Computed values

PET-MAD (a learned potential) predicts that the Si³⁺–Si³⁺–O jump of O (entry 1, 2.26 Å Si–Si bond, 123° Si–O–Si angle) in SiO2/Si(001) interface model B strained by +5.0% has a total-energy change for the migration step of 5.19 eV and a migration barrier of 5.67 eV.
PET-MAD (a learned potential) gives an elementary silicon diffusion step along the O–Si⁴⁺–O linkage in model A of the Si(110)–SiO2 boundary with +3.2% applied strain (around site 8, Si–O–Si = 129° and 153°) a total-energy change for the migration step of -0.553 eV and a migration barrier of 0.416 eV.
r2SCAN (VASP, on a learned potential's structure) predicts that the S hop along Si2+–O–Si4+ (Si(001)/SiO2 interface, model B, crossing 21, θ(Si–O–Si) = 150°, ε = -1.5%) has a total-energy change for the migration step of 0.184 eV and a migration barrier of 0.776 eV.